Within optB86b-vdW on r²SCAN geometries, a beryllium atom occupying a tantalum lattice site (BeTa) in tantalum disilicide (TaSi2) (space group P6222, hexagonal) (remark: not checked against measurements) is found to have a solution energy of Be relative to bulk Be and bulk Ta of 3.33 eV.